Within r2SCAN+rVV10 shifted to the HSE06 gap, trigonal CsLiPaCl6 (P-31c) is found to have a direct absorption edge (α = 1 μm⁻¹) of 4.87 eV, a theoretical absorption onset relative to the band gap of 1.40 eV, a direct absorption edge (α = 10 μm⁻¹) of 6.71 eV, an α_direct at λ = 589 nm of 0.00 per μm and an ideal solar conversion efficiency of a 0.5 micron thick PV cell without phonon-assisted absorption of 0.2 %. Within r2SCAN shifted to the HSE06 gap, monoclinic samarium hydroxide sulfate (Sm(SO4)(OH)) (P2_1/c) (remark: 4f levels left out) is found to have a direct absorption edge (α = 1 μm⁻¹) of 7.80 eV, a theoretical absorption onset relative to the band gap of 0.28 eV, a direct absorption edge (α = 10 μm⁻¹) of 7.98 eV, an α_direct at λ = 589 nm of 0.00 per μm and an ideal solar conversion efficiency of a 0.5 micron thick PV cell without phonon-assisted absorption of 0.0 %. trigonal KGeIO6 (P312) was studied in r2SCAN shifted to the HSE06 gap, where its direct absorption edge (α = 1 μm⁻¹) equals 5.17 eV, its theoretical absorption onset relative to the band gap equals 0.53 eV, its direct absorption edge (α = 10 μm⁻¹) equals 5.49 eV, its α_direct at λ = 589 nm equals 0.00 per μm and its ideal solar conversion efficiency of a 0.5 micron thick PV cell without phonon-assisted absorption equals 0.0 %. BaBiMgF7 (P21/c) was studied in r2SCAN shifted to the HSE06 gap, where its direct absorption edge (α = 1 μm⁻¹) equals 6.94 eV, its theoretical absorption onset relative to the band gap equals 0.07 eV, its direct absorption edge (α = 10 μm⁻¹) equals 7.03 eV, its α_direct at λ = 589 nm equals 0.00 per μm and its ideal solar conversion efficiency of a 0.5 micron thick PV cell without phonon-assisted absorption equals 0.0 %. tetragonal K3PdCl5 (P4/mbm) was studied in r2SCAN+rVV10 shifted to the HSE06 gap, where its direct absorption edge (α = 1 μm⁻¹) equals 3.30 eV, its theoretical absorption onset relative to the band gap equals 0.14 eV, its direct absorption edge (α = 10 μm⁻¹) equals 3.86 eV, its α_direct at λ = 589 nm equals 0.00 per μm and its ideal solar conversion efficiency of a 0.5 micron thick PV cell without phonon-assisted absorption equals 2.0 %. orthorhombic Mg2(SeO3)F2 (Pnma) was studied in r2SCAN shifted to the HSE06 gap, where its direct absorption edge (α = 1 μm⁻¹) equals 6.88 eV, its theoretical absorption onset relative to the band gap equals 0.07 eV, its direct absorption edge (α = 10 μm⁻¹) equals 7.05 eV, its α_direct at λ = 589 nm equals 0.00 per μm and its ideal solar conversion efficiency of a 0.5 micron thick PV cell without phonon-assisted absorption equals 0.0 %. tetragonal Cs2PaI5F (I4mm) was studied in r2SCAN+rVV10 shifted to the HSE06 gap, where its direct absorption edge (α = 1 μm⁻¹) equals 4.09 eV, its theoretical absorption onset relative to the band gap equals 0.87 eV, its direct absorption edge (α = 10 μm⁻¹) equals 5.33 eV, its α_direct at λ = 589 nm equals 0.00 per μm and its ideal solar conversion efficiency of a 0.5 micron thick PV cell without phonon-assisted absorption equals 0.2 %. Within r2SCAN shifted to the HSE06 gap, monoclinic LaAl3O6 (C2/c) is found to have a direct absorption edge (α = 1 μm⁻¹) of 6.04 eV, a theoretical absorption onset relative to the band gap of 0.34 eV, a direct absorption edge (α = 10 μm⁻¹) of 6.76 eV, an α_direct at λ = 589 nm of 0.00 per μm and an ideal solar conversion efficiency of a 0.5 micron thick PV cell without phonon-assisted absorption of 0.0 %. Within r2SCAN+rVV10 shifted to the HSE06 gap, RbTl5Br6 (C2/m) is found to have a direct absorption edge (α = 1 μm⁻¹) of 3.29 eV, a theoretical absorption onset relative to the band gap of 0.05 eV, a direct absorption edge (α = 10 μm⁻¹) of 3.94 eV, an α_direct at λ = 589 nm of 0.00 per μm and an ideal solar conversion efficiency of a 0.5 micron thick PV cell without phonon-assisted absorption of 2.3 %. Within r2SCAN shifted to the HSE06 gap, monoclinic silver tellurite (Ag2TeO3) (P2_1/c) is found to have a direct absorption edge (α = 1 μm⁻¹) of 3.57 eV, a theoretical absorption onset relative to the band gap of 0.45 eV, a direct absorption edge (α = 10 μm⁻¹) of 4.02 eV, an α_direct at λ = 589 nm of 0.00 per μm and an ideal solar conversion efficiency of a 0.5 micron thick PV cell without phonon-assisted absorption of 1.1 %. monoclinic C8H7BrO4 (P2_1/c) was studied in r2SCAN+rVV10 shifted to the HSE06 gap, where its direct absorption edge (α = 1 μm⁻¹) equals 2.95 eV, its theoretical absorption onset relative to the band gap equals 0.00 eV, its direct absorption edge (α = 10 μm⁻¹) equals 3.04 eV, its α_direct at λ = 589 nm equals 0.00 per μm and its ideal solar conversion efficiency of a 0.5 micron thick PV cell without phonon-assisted absorption equals 5.2 %. monoclinic NaLiPtO3 (P2_1/m) was studied in r2SCAN shifted to the HSE06 gap, where its direct absorption edge (α = 1 μm⁻¹) equals 3.58 eV, its theoretical absorption onset relative to the band gap equals 0.28 eV, its direct absorption edge (α = 10 μm⁻¹) equals 3.83 eV, its α_direct at λ = 589 nm equals 0.00 per μm and its ideal solar conversion efficiency of a 0.5 micron thick PV cell without phonon-assisted absorption equals 0.9 %. Within r2SCAN shifted to the HSE06 gap, rhombohedral LiMg2ReH6 (R-3m) is found to have a direct absorption edge (α = 1 μm⁻¹) of 3.10 eV, a theoretical absorption onset relative to the band gap of 0.03 eV, a direct absorption edge (α = 10 μm⁻¹) of 3.12 eV, an α_direct at λ = 589 nm of 0.00 per μm and an ideal solar conversion efficiency of a 0.5 micron thick PV cell without phonon-assisted absorption of 3.4 %. Na4Cr2O8·3H2O (Fdd2) was studied in r2SCAN shifted to the HSE06 gap, where its direct absorption edge (α = 1 μm⁻¹) equals 4.50 eV, its theoretical absorption onset relative to the band gap equals 0.00 eV, its direct absorption edge (α = 10 μm⁻¹) equals 4.54 eV, its α_direct at λ = 589 nm equals 0.00 per μm and its ideal solar conversion efficiency of a 0.5 micron thick PV cell without phonon-assisted absorption equals 0.0 %. orthorhombic Ba4CoTa10O30 (Imm2) was studied in r2SCAN+U shifted to the HSE06 gap, where its direct absorption edge (α = 1 μm⁻¹) equals 4.59 eV, its theoretical absorption onset relative to the band gap equals 0.69 eV, its direct absorption edge (α = 10 μm⁻¹) equals 4.93 eV, its α_direct at λ = 589 nm equals 0.00 per μm and its ideal solar conversion efficiency of a 0.5 micron thick PV cell without phonon-assisted absorption equals 0.0 %. trigonal AgMgScF6 (P-31c) was studied in r2SCAN shifted to the HSE06 gap, where its direct absorption edge (α = 1 μm⁻¹) equals 6.01 eV, its theoretical absorption onset relative to the band gap equals 0.78 eV, its direct absorption edge (α = 10 μm⁻¹) equals 6.44 eV, its α_direct at λ = 589 nm equals 0.00 per μm and its ideal solar conversion efficiency of a 0.5 micron thick PV cell without phonon-assisted absorption equals 0.0 %.